formula & case & method & remark & result \\
\hline
Ru_2 on Cl-terminated Si(100)-(2×1), one Cl per dimer atom & lowest-energy isomer located, incl. any surface reaction & HSE06+D3(BJ)//r2SCAN+rVV10 & the same calculation in r2SCAN+rVV10 missed its lab check; an atom lies within the surface; may include a change of the surface itself; includes the cost of raising sunken adatoms to the surface; it reacts with the surface, and a lower structure may well be missing; the program warned about an electronic state & energy per atom to break the cluster up completely into isolated adatoms on the surface 0.48 eV \\
a 4-atom Au cluster on Cu(100) & lowest form found, unreacted with the surface & r2SCAN+rVV10 & this method missed its lab check; a larger cell may hold a lower, longer shape & energy per atom to break the cluster up completely into isolated adatoms on the surface 0.11 eV; binding energy of one atom to the rest of the adsorbed cluster, relative to an isolated adatom (positive if bound) 0.07 eV; energy per atom relative to the bulk metal -0.07 eV; Eb/n relative to isolated gas-phase atoms (positive = bound) 3.89 eV; ΔE of fission into supported clusters of size 2 and 2 0.15 eV \\